{"formula": "monoclinic hafnium dioxide", "sg": "No. 14", "case": "Sn_Hf–W_Hf complex, lowest formation energy configuration for each q", "xc": "r²SCAN", "remark": "not checked against measurements", "lowest principal elastic dipole moment at charge +2 and E_F = E_v (positive sign: defect expands the lattice) [eV]": -11.4, "intermediate principal value of the force dipole tensor (elastic dipole, positive for dilation of the crystal) in the +2 charge state, E_F at the valence band top [eV]": -5.2, "largest principal value of the elastic dipole tensor in charge state +2 with the Fermi level at the VBM (positive for lattice expansion) [eV]": 2.6}
{"formula": "alpha-aluminium oxide", "case": "C_O–Ca_Al complex, lowest formation energy configuration for each q", "xc": "HSE", "remark": "the pair may not be bound; the supercell may bias an open shell's anisotropy; not checked against measurements", "lowest principal elastic dipole moment at charge -2 and E_F = E_v (positive sign: defect expands the lattice) [eV]": 16.4, "intermediate principal value of the force dipole tensor (elastic dipole, positive for dilation of the crystal) in the -2 charge state, E_F at the valence band top [eV]": 40.9, "largest principal value of the elastic dipole tensor in charge state -2 with the Fermi level at the VBM (positive for lattice expansion) [eV]": 43.6}
{"formula": "4H-carborundum", "sg": "No. 186", "case": "B_Si–Ga_Si complex, lowest formation energy configuration for each q", "xc": "DD-r2SCAN", "remark": "not checked against measurements", "algebraically smallest eigenvalue of P_ij, the elastic dipole tensor, in the 0 charge state (positive if the crystal expands) [eV]": -8.1, "median of the three elastic dipole tensor eigenvalues for the defect with charge 0 (positive when the crystal tends to expand) [eV]": 1.1, "P_1 in the 0 charge state (elastic dipole principal values ordered P_1 ≥ P_2 ≥ P_3, positive for dilatation of the crystal) [eV]": 2.3}